Crystal; Space group; System; Functional; Remark; Result
SiMe3(NEt2) adsorbed on amorphous Si3N4 with 4.3 NH2 and 4.3 NH per nm²; -; coverage 0.86 per nm², intact; r²SCAN+rVV10; "not checked against measurements; one small patch, and a learned potential made the glass; the surface is metastable, as it has a lower form"; E_ads (negative for stable adsorption) -0.80 eV
the gas-phase reaction GeH3(OMe) → GeH3 + OMe; -; -; a collision-limit estimate on ωB97M(2)//PBE0-D3(BJ); not checked against measurements; "log10 k_∞ (s⁻¹), upper bound, 200 °C -22.4; log10 k_∞ (s⁻¹), upper bound, 300 °C -15.4; log10 k_∞ (s⁻¹), upper bound, 400 °C -10.4"
AsH3 on clean Ir(111); -; coverage 0.98 per nm², reacted: split into As (on Ir) and 3 × H (on Ir), 3 As-H bonds opened; RPBE; "the same calculation in r2SCAN+rVV10 missed its lab check; other products may be lower"; reactive chemisorption energy, gas-phase reference (negative = exothermic) -2.89 eV
electron-impact ion-pair formation from gas-phase Sc(OH) giving Sc⁺ + OH⁻; -; -; ωB97M-V//ωB97X-D3(BJ); "not checked against measurements; spin-contaminated"; minimum energy thermochemically required for the reaction at 0 K 9.60 eV
ScNi2In; Fm-3m; -; r²SCAN + SOC; not checked against measurements; ρ₀λ figure of merit in the constant-mean-free-path approximation 9.21 ×10⁻¹⁶ Ω m²
HNMe2 adsorbed on θ-TaN(0001), with a full layer of NH in the places of the next N; -; molecular adsorption, coverage 1.12 nm⁻²; r²SCAN+rVV10; an idealized termination; smallest interatomic distance between non-bonded adsorbate H and surface Ta atoms 3.06 Å
rhombohedral TiBaO3; R3m, #160; Ar in an interstitial position; r²SCAN with HSE06 band edges; "the carriers may be the host's own; a lower state may be missing; the guest may have taken a host atom's site; such peaks were too low in GaN"; luminescence band maximum for radiative capture of an electron by the defect with charge +3 2.21 eV
amorphous In-Ga-Zn oxide (In:Ga:Zn = 1:1:2); -; "O atom (bonded to 2 In and 1 Ga; 1.81 Å from the defect) at interstitial H (charge +1; as a hydroxyl; nearest metals Zn at 2.3 Å, Zn at 2.6 Å, Zn at 2.6 Å, In at 2.7 Å and In at 2.8 Å)"; r2SCAN; "not checked against measurements; a learned potential made the glass; without the cell's charged background, about 0.2 eV higher per unit of positive charge; with the core hole its sign may differ"; "initial-state O 1s core-level binding energy shift relative to the O average in the defect-free film 0.08 eV; initial-state O 1s core-level shift (CLS) from the same atom's binding energy in the pristine structure 0.21 eV"